Formula & Symmetry & System & Theory & Remark & Result \\
\hline
rutile TiO2 with 1 Mg_Ti and 1 V_O per 16-f.u. cell & - & lowest-energy arrangement identified, zero stress, space group Cm (No. 8), axes of the ideal rutile cell with a ≤ b & LDA & the same calculation in r2SCAN+rVV10 missed its lab check; undoped rutile TiO2 comes out much too soft & polar soft-mode frequency ωSM along a 70 1/cm; soft phonon frequency for polarization along b 70 1/cm; soft-mode frequency along the c axis 64 1/cm; soft-mode fraction of the ionic dielectric constant along a 0.31; fraction of the b-axis ionic permittivity due to the soft mode 0.31; relative weight of the soft mode in the phonon part of the permittivity (E ∥ c) 0.52 \\
gaseous SiF(OEt)⁻ & - & doublet, anion of: ethoxofluorosilicon & ωB97X-D3(BJ) & the ion is at best metastable & zero-point vibrational energy 1.967 eV \\
adsorbed MoBr4 on Mo(110) with preadsorbed Br at 5.3 atoms/nm² & - & supercell area of 1.12 nm² & r2SCAN+rVV10//rev-vdW-DF2 & the same calculation in rev-vdW-DF2 missed its lab check on clean surfaces; it may split as it lands; an adsorbed state may be short-lived & E_ads − E_ads(clean surface), positive if weaker 2.79 eV \\
uncovered (111) face of CoSi2 with a terminal silicon–cobalt–silicon trilayer & - & surface Co atom (bonded to 7 Si, and to C of the adsorbate; 0.4 Å below the adsorbate-free surface's top heavy atom) beside reacted CF3COOH (split into OH (on Co and Si) and C2F3O (on Co and Si)), surface concentration Γ = 0.91 nm⁻² & RPBE ΔSCF on r2SCAN+rVV10 geometries & its lab check passed, but had no case like this; other products may be lower & Co 2p3/2 BE shift from the substrate signal 0.45 eV \\
amorphous In-Ga-Zn-O (In:Ga:Zn = 1:3:6) & - & Zn atom (bonded to 4 O; 3.80 Å from the defect) at interstitial H (charge +1; as a hydroxyl; nearest metals Zn at 2.4 Å, Ga at 2.5 Å, Zn at 2.6 Å, Zn at 2.8 Å and Zn at 2.9 Å) & LAK on r2SCAN geometries & such values missed their lab check; a learned potential made the glass & ⁶⁷Zn quadrupolar coupling constant C_Q -15.4 MHz \\
wurtzite GaN with Mg on 12.5% of the cation sites and Hf on 12.5% of the cation sites & - & stress-free, one quasi-random Ga36Mg6Hf6N48 cell & HSE & this method missed its lab check & calculated energy band gap (counting any defect levels) 2.84 eV \\
sapphire (Al2O3) & - & Ga_Al center, lowest formation energy configuration for each q & HSE & the supercell may bias an open shell's anisotropy; not checked against measurements & formation energy relative to the unstrained crystal at -1.5% hydrostatic volume strain, charge +1, Fermi energy at the valence band edge 110 meV; formation energy relative to the unstrained crystal at +1.5% hydrostatic volume strain, charge +1, Fermi energy at the valence band edge -108 meV; change in defect formation energy at -2% biaxial strain in the (001) plane for charge state +1, with the Fermi level at the VBM 326 meV; change in defect formation energy at +2% biaxial strain in the (001) plane for charge state +1, with the Fermi level at the VBM -124 meV; ΔE_form (-1% strain, uniaxial stress ∥ [100], q = +1, EF at VBM, most stable orientation) 56 meV; ΔE_form (+1% strain, uniaxial stress ∥ [100], q = +1, EF at VBM, most stable orientation) -28 meV \\
surface reaction cyclo[C(CH2CH3)(SiCl3)CHCHCHCH]* → cyclo[C(CH2CH3)(SiCl2)CHCHCHCH]* + Cl* on a δ-Ni2Si(100) surface terminated by Ni (axes chosen so that b < a < c) & - & - & rev-vdW-DF2 & not checked against measurements & reaction energy E_rxn, non-interacting separate adsorbates -1.30 eV \\
NbSi2 & P6222 & jump of one host Si atom into a neighboring Si vacancy, 2.84 Å jump with fractional vector 0.32, -0.37, 0 & r²SCAN & not checked against measurements & energy barrier Eb 0.49 eV \\
monoclinic HfO2 & - & C_O-Cu_i, charge 0, at a 4-fold site of O, C1 symmetry, atom: the defect's C, with 1 Cu, 4 Hf and 4 O as neighbours & r²SCAN & - & largest principal self-force constant with all other atoms frozen 26.6 eV/Å²; middle eigenvalue of the on-site force-constant matrix with all other atoms held fixed 19.1 eV/Å²; smallest eigenvalue of the on-site force-constant matrix with all other atoms held fixed 12.0 eV/Å² \\
amorphous In-Ga-Zn-O (In:Ga:Zn = 2:3:1) & - & Ga atom (bonded to 4 O; 3.63 Å from the defect) at an O vacancy holding one H (charge -1; as H on metal; the missing O was bonded to 1 In and 2 Ga; nearest metals Ga at 1.6 Å, Ga at 2.2 Å, In at 2.5 Å, Ga at 2.7 Å and Ga at 3.5 Å) & r²SCAN & such values missed their lab check; a learned potential made the glass; it may ionize in a larger cell; metals trap two of the electrons, and in HSE06 such forms are almost never as stable as charge +1 & ⁷¹Ga quadrupolar coupling constant C_Q 22.5 MHz; quadrupolar asymmetry 0.58 \\
amorphous In-Ga-Zn-O (In:Ga:Zn = 1:1:2) & - & Ga atom (bonded to 5 O; 3.97 Å from the defect) at an O vacancy (charge +2; the missing O was bonded to 1 In, 1 Ga and 2 Zn; nearest metals Zn at 1.7 Å, In at 2.3 Å, Ga at 2.5 Å, Zn at 3.1 Å and Zn at 3.3 Å) & HSE06 on r2SCAN geometries & such values missed their lab check; a learned potential made the glass; includes a lasting rearrangement of the glass & ⁷¹Ga quadrupolar coupling constant C_Q -11.4 MHz \\
reaction Ru(C2H5)(Cp)* → Ru(Cp)* + C2H5* on Ru(10-11) & - & - & rev-vdW-DF2 & the barrier may be far too high, as the path may not begin at the reactant's lowest pose & TS Ru···C distance (bond cleavage) 2.38 Å; ν_imag of the transition state (magnitude, slab frozen) 240 1/cm; net Bader charge of the adsorbate at the transition state -0.06 e; ΔE_ZPE‡ for the forward reaction 0.04 eV \\
C-substituted GaAs (F-43m, As-site dopant fraction 6.25%, dopant concentration 1.4×10²¹ cm⁻³) & - & regularly spaced neutral dopants, constrained to the pristine r2SCAN cell, no SO coupling & LAK on r2SCAN geometries & the same calculation in HSE06 missed its lab check & calculated energy gap change due to doping, between the band edges of host character -0.277 eV \\
Br3Pt & R-3 & - & r2SCAN+rVV10//rev-vdW-DF2 & not checked against measurements & free energy of formation at 200 °C from solid platinum and Br2 gas at 1 bar, with harmonic phonons -0.246 eV per atom; free energy of formation at 300 °C from solid platinum and Br2 gas at 1 bar, with harmonic phonons -0.186 eV per atom; free energy of formation at 400 °C from solid platinum and Br2 gas at 1 bar, with harmonic phonons -0.127 eV per atom \\
an isolated pair of neutral O and V atoms & - & lowest electronic state found, head-on collision, by centre-of-mass energy & scalar-relativistic LDA & not checked against measurements & classical turning point at 1 eV 1.146 Å; classical turning point at 3 eV 1.117 Å; classical turning point at 10 eV 1.037 Å; classical turning point at 30 eV 0.904 Å; classical turning point at 100 eV 0.721 Å; classical turning point at 300 eV 0.552 Å \\
gas-phase ion-pair formation e⁻ + Ti(OiPr)2 → Ti(OiPr)⁺ + OiPr⁻ + e⁻ & - & - & PBE0-D3(BJ)//ωB97X-D3(BJ) & not checked against measurements & 0 K thermochemical threshold energy 9.18 eV \\
diamond cubic Si & Fd-3m & O_Si center, charge state 0 & r²SCAN & such values missed their lab check; one k-point can split like atoms by about 0.3 eV; the frozen core may make Si's shifts 10 to 20% too large & ΔEB(Si 2p) relative to the perfect crystal (initial state, mean of 2 atoms 1.9 Å from the defect centre) 0.88 eV; ΔEB(Si 2p) relative to the perfect crystal (initial state, mean of 2 atoms 2.6 Å from the defect centre) 0.34 eV; ΔEB(Si 2p) relative to the perfect crystal (initial state, mean of 4 atoms 3.5 Å from the defect centre) -0.15 eV; ΔEB(Si 2p) relative to the perfect crystal (initial state, mean of 2 atoms 3.6 Å from the defect centre) 0.17 eV; ΔEB(Si 2p) relative to the perfect crystal (initial state, mean of 2 atoms 3.7 Å from the defect centre) 0.22 eV; ΔEB(Si 2p) relative to the perfect crystal (initial state, mean of 2 atoms 4.1 Å from the defect centre) -0.08 eV \\
gas-phase reaction TaBr2⁻ → TaBr⁻ + Br & - & - & ωB97M-V//ωB97X-D3(BJ) & not checked against measurements; includes a large, rough spin-orbit shift; a ground state's spin is unsure & D(0 K) 4.80 eV \\
unimolecular dissociation pathway SiH(OH)⁻ → OH⁻ + SiH in vacuum & - & - & ωB97M-V//ωB97X-D3(BJ) & not checked against measurements & D(0 K) 3.69 eV \\
one V atom on a perfect, vacancy-free 1T-HfS2 ML sheet (freestanding) & - & - & r2SCAN+rVV10 & this method missed its lab check; may not be converged & binding energy at the global-minimum site with respect to the free atom, positive if bound 3.31 eV; energy relative to bulk V at its deepest site 1.60 eV \\
the reactant complex of the gas-phase ligand exchange SiH3N(CH3)2 + Zn(C2H5)2 → SiH2(CH2CH3)(N(CH3)2) + ZnH(C2H5) & - & singlet & ωB97M-V//ωB97X-D3(BJ) & not checked against measurements & 298 K enthalpy referenced to the isolated reactants -31.6 kJ/mol \\
monoclinic HfO2(010) between W(110) electrodes & - & mean line of the regular W atoms inside the electrode in a stack & r2SCAN ΔSCF & one small model of the interface & W 4f7/2 XPS peak position in binding energy (EF = 0, calibrated to one measured peak) 31.03 eV \\
aqueous reaction [GaF3(OH)(H2O)2]⁻ (OC-6, S = 0) → [GaF3(OH)(H2O)]⁻ (TBPY-5, S = 0) & - & balanced with H2O(l) & ωB97M-V/SMD//B3LYP-D4 with no outer waters & not checked against measurements & standard ΔG at 25 °C -22.3 kJ/mol \\
solution-phase reaction C6H8O7 + [WO4]²⁻ → H2O + [WO2(C6H5O7)(OH)]²⁻ (solvent: water) & - & ligand, in any protonation state: citrate & r2SCAN-D4/SMD//B3LYP-D4 with no outer waters & not checked against measurements, and ωB97M-V/SMD's mean absolute error on binding constants is 8.1 log units & logarithm of the equilibrium constant (log_10 K) at 25 °C 19.0 \\
cassiterite (O2Sn) & - & Mn_Sn center, lowest formation energy configuration for each q & r²SCAN & not checked against measurements & Ω_rel for q = -1 with EF at the valence-band maximum -2.2 Å3; relaxation volume ΔV_rel of the -1 charge state, Fermi energy at the conduction band edge -10.8 Å3 \\
gas-phase dissociative electron attachment e⁻ + Al(CH2tBu)Cl2 → AlCl2 + CH2tBu⁻ & - & - & r2SCAN-D4//ωB97X-D3(BJ) & not checked against measurements & 0 K thermochemical threshold energy 3.18 eV \\
two-atom system of uncharged Al and I in free space & - & lowest state found, E(AB) − E(A) − E(B) & scalar-relativistic PBE0 & not checked against measurements & interatomic potential at 0.6 Å 771.3 eV; interatomic potential at 0.7 Å 475.1 eV; interatomic potential at 0.8 Å 293.0 eV; interatomic potential at 0.9 Å 185.5 eV; interatomic potential at 1 Å 122.0 eV; interatomic potential at 1.1 Å 82.85 eV \\
intermediate in the aqueous oxidation of the Si-H bond of Si(OH)3-H by H2O2 & - & 3 further explicit waters, etchant at 1 mol/L, multistep oxidation; at this point: adduct & B3LYP-D4/C-PCM & - & r(Si–H_leaving) 1.481 Å \\
bixbyite In2O3 & - & As_O center, defect charge +1, As in a relaxed off-site position, scattering by free carriers excluded & PBEsol (partly with r2SCAN force constants) + T-matrix and Boltzmann transport & the same calculation in r2SCAN missed its lab check on dopants that give free carriers; the defect's scattering is probably a little low & threshold defect concentration (10% decrease in lattice thermal conductivity κ_lat, 300 K) 2e+19 per cm³; threshold defect concentration (50% decrease in lattice thermal conductivity κ_lat, 300 K) 3.9e+20 per cm³ \\
gaseous Ni(C2H4)(CO)2 & - & name: dicarbonyl(ethylene)nickel & PBE0-D3(BJ)//ωB97X-D3(BJ) & not checked against measurements & vertical electron affinity 0.22 eV; adiabatic EA 0.41 eV; anion vertical detachment energy 0.54 eV \\
inverse spinel O4SnZn2 & P4122 & Ca_Sn center & HSE & the host's gap may be too narrow & trap level Et − Ev (0/1+) 1.23 eV; trap depth Ec − Et (0/1+) 2.10 eV; trap level Et − Ev (2-/0) 1.45 eV; trap depth Ec − Et (2-/0) 1.88 eV \\